AgReF6 [R-3] by r²SCAN => effective hole mass parallel to the ab plane 3.9 m_0, hole mass parallel to the c-axis 3.2 m_0
CaHoCuS3 [Cmcm, no. 63] by r²SCAN => effective mass of holes in the a direction 0.92 m_0, hole mass parallel to the c-axis 0.99 m_0, hole mass along the b-axis 2.8 m_0
NaPu(CO3)2 [Pmc2_1, no. 26] by r²SCAN => hole mass along the b-axis 14 m_0
Li2ScInCl6 [R-3, no. 148] by r2SCAN+rVV10 => effective hole mass parallel to the ab plane 1.8 m_0, hole mass parallel to the c-axis 0.65 m_0